Computed values

Crystal	Symmetry	System	Functional	Electronic density of states near the Fermi level (within about 0.2 eV) [states/eV per atom]
PbBi2SnO6	P4/mmm	at 1.5 GPa	PBE	0.153
NbWS4	Cm	on the lattice of NbWSe4	PBE	0.398